Compound	System	Method	Remark	Bulk modulus (Voigt–Reuss–Hill average) [GPa]	Hill shear modulus, GH [GPa]
m-Hf0.5Zr0.5O2 (space group P21/c) with substitutional La at 6.25% and Si at 3.12% of cation sites plus charge-compensating vacancies at 1.56% of O sites	stress-free, one quasi-random Zr15Hf14La2SiO63 cell	r2SCAN+rVV10	not checked against measurements	177	80
polar orthorhombic (Pca21) Hf0.75Zr0.25O2 with Ga on 6.25% of the cation sites and compensating vacancies on 1.56% of the O sites	stress-free, one quasi-random Hf23Zr7Ga2O63 cell	DFT-PBEsol	not checked against measurements	202	95
polar Pca2₁ HfO2 with cation-site fractions of 6.25% Sc and 3.12% W	stress-free, one quasi-random Hf29Sc2WO64 cell	DFT (LDA)	not checked against measurements	231	117
polar orthorhombic (Pca21) ZrO2 with S on 6.25% of the anion sites	stress-free, Zr32O60S4 cell	DFT-PBEsol	not checked against measurements	191	80